Computed values

| crystal | symmetry | system | theory | result |
|---|---|---|---|---|
| C1 Hf1 Mg1 Nb1 | P2/c | superlattice with a 2 + 2 repeat | HSE06 hybrid DFT | formation energy -0.46 eV/atom |
| Hf1 O6 Pb2 Zr1 | Amm2 | superlattice with a 1 + 1 repeat | DFT (PBEsol) | calculated E_g 2.56 eV |
| B2 Co1 Cr2 | Immm | - | DFT (PBEsol) | formation energy -0.45 eV/atom |
| RbCsKCu3P2 | R3m | 1 + 1 superlattice | DFT (PBEsol) | formation energy -0.28 eV/atom |